Task: estimate the r2SCAN meta-GGA result for orthorhombic rubidium perchlorate [Pnma].
Answer: volumetric mass density 3.07 g/cm³, ΔE vs. competing phases 18 meV/atom and cohesive energy 2.98 eV per atom
Measurements on it find a density of 3.01 g/cm³.

Q: What does r2SCAN meta-GGA give for cubic ZnBaLiKF6 [F-43m]?
A: The volumetric mass density is 4.63 g/cm³, the ΔE vs. competing phases is -1 meV/atom and the cohesive energy is 4.44 eV per atom.

Task: estimate the r2SCAN meta-GGA result for tetragonal ReTl3O5 [I4mm].
Answer: volumetric mass density 8.90 g/cm³, ΔE vs. competing phases -11 meV/atom and cohesive energy 4.45 eV per atom

Q: What does anisotropic Eliashberg theory in PBEsol give for cubic TlB6 [Pm-3m]?
A: The superconducting transition temperature from anisotropic Eliashberg theory is 5.3 K.

Q: What does r2SCAN+rVV10 give for TiRuSi [Pnma]?
A: The formation energy is -0.87 eV per atom.

Task: estimate the r2SCAN, for the best-conducting or the mean polarisation result for hexagonal NbSnS2 [P63/mmc].
Answer: energy of the first plasmon for the polarisation of highest conductivity or averaged over polarisations 19.89 eV

Q: What does r2SCAN+rVV10 give for trigonal Hg5MoSe2 [P-3m1]?
A: The formation energy is -0.27 eV per atom.

Task: estimate the r2SCAN+rVV10 result for Tl2BiBr5 [Pnma].
Answer: net magnetic moment μ 0.00 μB/atom